Simulation summary

r2SCAN run on added boron atom in amorphous Ti₃₅Si₂₂N₄₃, averaged over structural models (remark: not checked against measurements; a most stable site has a host atom moved to another place, and a lower one may have been missed; an unconverged hop may be higher; a learned potential made the glass) finished: ΔE_ZPE for the activation energy of diffusion = -0.02 eV